Computed values

V2CuS4 [Imm2] by MACE-MPA-0 (machine-learned potential) → lowest zone-centre optic mode frequency (negative when imaginary) 67.26 cm-1
niobium digermanide [I4/mmm], using the VGe2 cell parameters by GGA-PBEsol → electronic DOS in a window of about ±0.2 eV centered on the Fermi energy 0.291 states/eV per atom, average Fermi velocity 7.120 10⁵ m/s
Sr2HfPtO6 [C2/m] by GAM → computed bandgap 1.76 eV
CaAg2Te2 [P-3m1] by MS2 → E_f -0.69 eV/atom
Mg2ScCu3 [P4/mmm], using the Mg2ScPd3 cell parameters by SG4 → electronic DOS in a window of about ±0.2 eV centered on the Fermi energy 0.419 states/eV per atom
HfZr3 [Pmm2] by GGA-PBEsol → electronic DOS in a window of about ±0.2 eV centered on the Fermi energy 1.041 states/eV per atom, intraband plasma frequency ωp (isotropic average) 3.954 eV, (ρλ)_avg over directions 13.72 10⁻¹⁶ Ω m²
TaCu2In [Fm-3m] by WC → electronic DOS in a window of about ±0.2 eV centered on the Fermi energy 0.493 states/eV per atom, average Fermi velocity 3.575 10⁵ m/s
La2SeSHF [P3m1], 1 + 1 superlattice by GGA-PBEsol → effective mass of electrons 0.40 m_e
Ti2FeCoAl8 [I4/mmm] by GGA-PBEsol → incompressibility 123 GPa
CsAcSe2 [P63/mmc], (11-20)-plane biaxial strain: +0.8% by MACE-MPA-0 (machine-learned potential) → cell volume per atom 40.1 Å³ per atom
NaCuC2 [P4/mmm], -0.5% uniaxial strain parallel to [100] by MACE-MPA-0 (machine-learned potential) → cell volume per atom 17.7 Å³ per atom
Ba3Sb2O8 [R-3m] by HSE → computed lowest direct band-gap energy E_dir 4.666 eV
RbLiO6 [C2/m] by GGA-PBEsol → electronic DOS in a window of about ±0.2 eV centered on the Fermi energy 1.346 states/eV per atom
2H-stannic sulfide, (0001)-plane biaxial strain: -1.5% by r2SCAN+D3(BJ) → cell volume per atom 22.5 Å³ per atom
PbSiS4 [I-4] by PET-OMAD-S (machine-learned potential) → c44 14.26 GPa, Voigt-Reuss-Hill Poisson ratio ν_VRH 0.222, polycrystalline P-wave velocity 2.722 km s⁻¹, speed of sound (shear waves, polycrystal) 1.627 km s⁻¹, Debye temperature from elastic constants 180.4 K
SnO2 [Cc] by GGA-PBEsol → E_f -1.31 eV/atom [experiment: SnO2 (tetragonal, P42/mnm): formation enthalpy -2.006 eV/atom (298 K)]
strontium monoxide [P63/mmc] by GGA-PBEsol → isotropic average of the lattice thermal conductivity tensor at room temperature 8.058 W/(m K), basal-plane (⊥ c) lattice thermal conductivity at room temperature 7.682 W/(m K), lattice contribution to the c-axis thermal conductivity at room temperature 8.810 W/(m K), average lattice thermal conductivity of the isotopically pure crystal at room temperature 8.082 W/(m K) [experiment: SrO (Fm-3m): thermal conductivity 10 W/(m K) (ceramic, 298 K); SrO (cubic, Fm-3m): thermal conductivity 5 W/(m K) (293 K)]
WPt3 [P63/mmc] by AM05 (remark: doubtful) → electronic DOS in a window of about ±0.2 eV centered on the Fermi energy 0.571 states/eV per atom
K2OsO2BrCl3 [Fmm2] by MACE-MPA-0+D3(BJ) (machine-learned potential) → cell volume per atom 26.0 Å³ per atom
NaRhS2 [R-3m] by HSE → cell volume per atom 17.5 Å³ per atom
TaVSn2 [Imm2] by PET-MAD-S 1.6 (machine-learned potential) → GH 67.93 GPa, VRH Young's modulus 168.8 GPa, max. Γ phonon freq. (computed cell) 303.8 cm-1, excess enthalpy over a mechanical mixture of P6/mmm VSn and P6/mmm TaSn 24.11 meV per atom, Voigt-Reuss-Hill Poisson ratio ν_VRH 0.242, polycrystalline P-wave velocity 4.692 km s⁻¹
Nb3CON [Imm2] by PBEsol+DMFT → largest persistent d-electron local moment in the paramagnet 0.033 Bohr magnetons, maximum equal-time d-shell moment 1.637 Bohr magnetons, mass enhancement m*/m 1.077
HfRhCuAl [F-43m] by GGA-PBEsol → lowest zone-centre optic mode frequency (negative when imaginary) 109.8 cm-1, electron-phonon coupling strength λ 0.731, conduction-electron mean free path at room temperature 2.553 nm
In3GaSe3S [R3m], applied [1-100]–[0001] shear of +3% by r2SCAN+D3(BJ) → lowest zone-centre optic mode frequency (negative when imaginary) 12.68 cm-1